DFT results

According to HISS, Ir1 Ni1 Si4 [P4/mmm] has a calculated bandgap of 0.00 eV.
According to PBEsol, Al1 Ga5 P4 Sb2 [Pmm2] has a formation energy from the elements of -0.28 eV atom⁻¹.